Q: What does MACE-MPA-0 (machine-learned potential) give for Al5 As2 N3 in Cm (remark: doubtful: it relaxed to a cell whose proportions differ from the given one's by over 8%)?
A: The lowest optical phonon at the zone centre (negative if imaginary) is 85.32 cm⁻¹.

Q: What does PET-OMAD-S (machine-learned potential) give for Ag1 P1 S1 in Pnma ((001)-plane biaxial strain: -1.2%)?
A: The lowest optical phonon at the zone centre (negative if imaginary) is 33.20 cm⁻¹.

Q: What does r2SCAN meta-GGA give for Au1 Ni1 Rh4 in P4/mmm?
A: The lowest optical phonon at the zone centre (negative if imaginary) is 74.46 cm⁻¹.

Task: estimate the PET-OMat-S (machine-learned potential) result for HfCo2Au in P4/mmm.
Answer: lowest optical phonon at the zone centre (negative if imaginary) 102.5 cm⁻¹

Q: What does PET-OMat-S (machine-learned potential) give for HfTi2Si6 in C222?
A: The lowest optical phonon at the zone centre (negative if imaginary) is 100.5 cm⁻¹.

Q: What does SevenNet-0+D3(BJ) (machine-learned potential) give for Cl4 Cs2 Yb1 in I4/mmm ((001)-plane biaxial strain: +1.5%)?
A: The lowest optical phonon at the zone centre (negative if imaginary) is 29.06 cm⁻¹.

Q: What does r2SCAN meta-GGA give for Ag3 F1 O4 S1 in P-43m (-2% [110] uniaxial strain)?
A: The lowest optical phonon at the zone centre (negative if imaginary) is 24.87 cm⁻¹.

Q: What does rVV10 give for S1 Se1 Te2 Zr2 in P3m1 (-3% biaxial strain parallel to (0001), zero out-of-plane strain)?
A: The lowest optical phonon at the zone centre (negative if imaginary) is 27.86 cm⁻¹.

Task: estimate the DFT (PBEsol) result for TiTaRe2Mo4 in R-3m.
Answer: lowest optical phonon at the zone centre (negative if imaginary) 128.2 cm⁻¹, resistivity from phonons at 300 K (in the basal plane) 6.405 μΩ cm, resistivity from phonons at 300 K (along c) 6.503 μΩ cm, electron-phonon coupling constant λ 0.184 and electrons' mean free path at 300 K 20.78 nm

Task: estimate the CHGNet 0.3.0 (machine-learned potential) result for arsenopyrite-type iridium pernitride ((010)-plane biaxial strain: +1.2%) (remark: doubtful).
Answer: lowest optical phonon at the zone centre (negative if imaginary) 81.90 cm⁻¹

Q: What does r2SCAN meta-GGA give for As2 Mg2 P1 Sb1 Si2 in C2 ((001)-plane biaxial strain: +3%)?
A: The lowest optical phonon at the zone centre (negative if imaginary) is 82.58 cm⁻¹.

Q: What does DFT (PBEsol) give for N2 Sc1 Y1 in Pmmn ((001)-plane biaxial strain: -0.75%)?
A: The lowest optical phonon at the zone centre (negative if imaginary) is 154.9 cm⁻¹.

Q: What does MACE-MPA-0 (machine-learned potential) give for Ge3 Hf1 O12 Sr4 in P-1?
A: The lowest optical phonon at the zone centre (negative if imaginary) is 15.65 cm⁻¹.

Q: What does r2SCAN meta-GGA give for Ga1 Li2 in Cmcm (-1% [010] uniaxial strain)?
A: The lowest optical phonon at the zone centre (negative if imaginary) is 66.58 cm⁻¹.

Task: estimate the PBEsol+D3 result for wurtzite CdSe in P63mc (+2% biaxial strain in the (10-10) plane).
Answer: lowest optical phonon at the zone centre (negative if imaginary) 30.85 cm⁻¹

Task: estimate the r2SCAN meta-GGA result for hexagonal yttrium oxide in P-3m1.
Answer: lowest optical phonon at the zone centre (negative if imaginary) 140.8 cm⁻¹

Task: estimate the MACE-MPA-0+D3(BJ) (machine-learned potential) result for wolframite-type gallium tantalate in P2/c ((001)-plane biaxial strain: -1.2%).
Answer: lowest optical phonon at the zone centre (negative if imaginary) 112.6 cm⁻¹

Task: estimate the DFT (PBEsol) result for Ga3 Mg1 Y4 in P4/mmm.
Answer: lowest optical phonon at the zone centre (negative if imaginary) 62.94 cm⁻¹, resistivity from phonons at 300 K (in the basal plane) 39.94 μΩ cm, resistivity from phonons at 300 K (along c) 35.06 μΩ cm, electron-phonon coupling constant λ 0.314 and electrons' mean free path at 300 K 6.035 nm

Q: What does DFT (PBEsol) give for Pt3Au6ZnHg2 in Cmm2 (+1% biaxial strain in the (100) plane)?
A: The lowest optical phonon at the zone centre (negative if imaginary) is 42.15 cm⁻¹.

Q: What does DFT (PBEsol) give for Ge1 In1 Te2 in R-3m?
A: The lowest optical phonon at the zone centre (negative if imaginary) is 69.13 cm⁻¹.

Q: What does r2SCAN meta-GGA give for Bi1 Rb1 S1 Te1 in R3m?
A: The lowest optical phonon at the zone centre (negative if imaginary) is 47.26 cm⁻¹, the mean electronic relative permittivity is 8.533 and the long-wavelength refractive index (mean over directions) is 2.921.

Q: What does r2SCAN meta-GGA give for Y2NBi in P4/nmm (+2% biaxial strain in the (110) plane)?
A: The lowest optical phonon at the zone centre (negative if imaginary) is 47.46 cm⁻¹.

Q: What does HSE06 hybrid DFT give for AgCuIn2Te4 in I-4 (at 4 GPa)?
A: The lowest optical phonon at the zone centre (negative if imaginary) is 32.07 cm⁻¹.

Task: estimate the r2SCAN meta-GGA result for Sn2Si2CGe3 in Amm2 (-4.5% uniaxial strain along [001]).
Answer: lowest optical phonon at the zone centre (negative if imaginary) 51.61 cm⁻¹

Q: What does r2SCAN meta-GGA give for Ca3Sc2O6 in I4/mmm (on the lattice of Ca3Al2O6)?
A: The lowest optical phonon at the zone centre (negative if imaginary) is 82.93 cm⁻¹, the mean electronic relative permittivity is 3.957, the long-wavelength refractive index (mean over directions) is 1.989 and the birefringence (extraordinary less ordinary index) is -0.019.

Task: estimate the DFT (PBEsol) result for MgZrRhZn in F-43m.
Answer: lowest optical phonon at the zone centre (negative if imaginary) 102.9 cm⁻¹, electron-phonon coupling constant λ 0.602 and electrons' mean free path at 300 K 2.985 nm

Task: estimate the r2SCAN meta-GGA result for Co5 Ti1 in Cmmm (remark: doubtful).
Answer: lowest optical phonon at the zone centre (negative if imaginary) 154.3 cm⁻¹

Q: What does r2SCAN meta-GGA give for As1 Cs2 F6 Rb1 in Fm-3m (-0.8% [110] uniaxial strain)?
A: The lowest optical phonon at the zone centre (negative if imaginary) is -75.98 cm⁻¹.

Task: estimate the DFT (PBEsol) result for Ag4 Cu2 Ga1 in I4/mmm.
Answer: lowest optical phonon at the zone centre (negative if imaginary) -51.63 cm⁻¹

Task: estimate the PET-OMat-S (machine-learned potential) result for Au4AgSn3 in Pmm2.
Answer: lowest optical phonon at the zone centre (negative if imaginary) 26.75 cm⁻¹

Task: estimate the DFT (PBEsol) result for Al1 Zn4 in Cmmm.
Answer: lowest optical phonon at the zone centre (negative if imaginary) -65.21 cm⁻¹

Q: What does HSE06 hybrid DFT give for Ag1 Mg4 Rh1 in P4/mmm (P = 4.5 GPa)?
A: The lowest optical phonon at the zone centre (negative if imaginary) is 76.19 cm⁻¹.